Simulation summary

## CuPN2 in I-42d
HSE06+D3 results
calculated electronic band gap: 3.29 eV

## La₃SiTe₂ in C2/c, #15
r²SCAN+rVV10 results
formation energy: -1.56 eV per atom

## Fe4Pt3Au in I4/mmm
DFT (r2SCAN) results
average volume per atom: 14.2 Å³/atom

## Hf₃GeN₂ in P6₃/mmc, #194
DFT (r2SCAN) results
formation energy: -1.44 eV per atom

## Cu₉Mg₂GaSn₄Te₁₆ in P2, #3
r²SCAN+rVV10 results
mass per unit volume: 5.79 g cm⁻³
energy above the convex hull of competing phases: 31 meV atom⁻¹
cohesive energy per atom: 3.32 eV per atom
total density of states (TDOS) at EF: 0.10 per eV per atom

## MgBeS₂ in I4̄2d, #122
r²SCAN+rVV10 results
magnetic moment: 0.00 μ_B/atom

## HfRh in Cmcm, #63
DFT (r2SCAN) results
mass per unit volume: 13.32 g cm⁻³
energy above the convex hull of competing phases: 46 meV atom⁻¹
cohesive energy per atom: 6.80 eV per atom
total density of states (TDOS) at EF: 0.53 per eV per atom

## Ca₃MoO₆ in P2₁/c, #14
DFT (r2SCAN) results
average volume per atom: 12.8 Å³/atom

## rock-salt YN
the study of doping limits (r²SCAN, against HSE06's band edges) results
n-type Fermi-level pinning position below the conduction band edge: -2.44 eV
lowest Fermi level attainable by p-type doping, referenced to the VBM: 0.07 eV
lesser of the p-type doping limit above EV and the n-type doping limit below EC: -2.44 eV

## BaPdO3 in P63/mmc
an optimally tuned hybrid with spin-orbit coupling results
calculated electronic band gap: 1.53 eV

## CsCl-type NiBe
DFT (r2SCAN) results
calculated electronic band gap: 0.00 eV

## AcAu in Cmcm, #63
DFT (r2SCAN) results
magnetic moment: 0.00 μ_B/atom